DFT results

According to r2SCAN+U, Sr₂YWO₆ in C2/m has a hole mass (at 3° from c) of 3.9 m_e, a hole mass (along b) of 4.0 m_e and a hole mass (at 3° from the normal to the bc plane) of 36 m_e.

According to r2SCAN, marcasite-type FeP2 in Pnnm has a hole mass (along b) of 1.9 m_e, a hole mass (along a) of 2.0 m_e and a hole mass (along c) of 2.9 m_e.

According to r2SCAN+rVV10, CaBi₂S₄ in Cmcm has a hole mass (along c) of 0.32 m_e, a hole mass (along a) of 1.4 m_e and a hole mass (along b) of 1.6 m_e.

According to r2SCAN, BiPdO3 in P21/m has a hole mass (at 12° from [10−1]) of 0.96 m_e, a hole mass (at 7° from [101]) of 2.1 m_e and a hole mass (along b) of 3.8 m_e.

At the r2SCAN+U+rVV10 level, CeFeI₆ in P3̄1m shows a hole mass (in the ab plane) of 1.4 m_e and a hole mass (along c) of 1.4 m_e.

According to r2SCAN, RaFeIO₆ in P312 has a hole mass (in the ab plane) of 10 m_e and a hole mass (along c) of 20 m_e.

At the r2SCAN+rVV10 level, C₂H₈N₆O₂ in Pna2₁ shows a hole mass (along b) of 9.6 m_e, a hole mass (along c) of 20 m_e and a hole mass (along a) of 45 m_e.

According to r2SCAN, Na₂Ag₂ThS₄ in C2/m has a hole mass (along b) of 0.49 m_e, a hole mass (at 7° from [10−1]) of 3.7 m_e and a hole mass (at 27° from the normal to the ab plane) of 8.4 m_e.

At the r2SCAN+rVV10 level, Tl3Nd3NpS8 in R-3m shows a hole mass (in the ab plane) of 0.63 m_e and a hole mass (along c) of 0.26 m_e.

According to r2SCAN+rVV10, C₁₀H₁₀BaO₈S₂ in C2/c has a hole mass (along b) of 2.1 m_e and a hole mass (at 2° from c) of 38 m_e.

At the r2SCAN+rVV10 level, C₆H₈IN₃O₂ in P1̄ shows a hole mass (at 6° from the normal to the ac plane) of 2.3 m_e, a hole mass (at 28° from the normal to the bc plane) of 8.7 m_e and a hole mass (at 8° from [101]) of 13 m_e.

At the r2SCAN+rVV10 level, RaRe₂O₈ in P3̄m1 shows a hole mass (in the ab plane) of 37 m_e and a hole mass (along c) of 2.1 m_e.